Within ωB97M-V//r2SCAN+rVV10 with a CCSD(T) cluster correction, the reaction O-H* + O-MoOCl3* → (O)2MoOCl2* + HCl (later ligand exchange; following O-H* + MoOCl4 → O-MoOCl3* + HCl; the grafted Mo is bonded to one O and one OH of the surface) on amorphous SiO2 with 4.1 OH groups per square nanometer (A = 1.45 nm² per surface cell) (remark: r2SCAN+rVV10 missed its lab check on barriers; one patch of a glass that a learned potential made) is found to have an activation energy E_a of 1.22 eV and a reverse barrier from the adsorbed products of 0.86 eV.

The reaction SiH2Br2(g) → SiH2Br* + Br* (dissociative adsorption) at the two atoms of one dimer (bare Si and bare Si) on (2×1)-reconstructed Si(001) slab with the remaining surface sites capped by Cl atoms (in-plane supercell area of 2.36 nm²) was studied in HSE06-D3(BJ)//r2SCAN+rVV10 with a ωB97M-V cluster correction (remark: r2SCAN+rVV10 missed its lab check on barriers), where its energy barrier relative to the adsorbed reactants equals 0.19 eV, its relative energy of the TS (separated reactants = 0) equals -0.73 eV and its reverse activation barrier E_a,r equals 1.78 eV.

Within RPBE//r2SCAN+rVV10, the etch step (*Si)2(*SiH)Ge(OH) + H2O(g) → (*Si)2Ge(OH)2 + *SiH2 (H2O breaking the Ge-Si dimer bond) on hydrogen-passivated Si0.5Ge0.5(100)-2×1 surface with a single H bonded to every dimer atom (Ge site with initial bond lengths Ge-O 1.81 Å and Ge-Si 2.40, 2.42, 2.46 Å, breaking the 2.46 Å bond, 1.22 nm² cell) (remark: r2SCAN+rVV10 missed its lab check on barriers; one random arrangement of the alloy) is found to have an activation barrier relative to the adsorbed reactants of 1.48 eV, a relative TS energy (separated reactants = 0) of 1.42 eV and a backward barrier of 1.14 eV.